First-principles data

HfMnGaC (P6̄m2), ferromagnetically ordered
functional: RPA@PBEsol
remark: doubtful: it includes the strain energy of another functional's geometry
ΔE_f: -0.4 eV per atom

TiW2CrN4 (P3m1), P3m1 order with 14% unlike pairs
functional: PET-OMat-S (machine-learned potential)
ΔE_f: -0.7 eV per atom

B6P3BiSb2 (P3m1)
functional: WC
remark: doubtful: it includes the strain energy of another functional's geometry
ΔE_f: 0.2 eV per atom

Re3Fe3Ga2 (Pmmm)
functional: GGA-PBEsol
ΔE_f: 0.1 eV per atom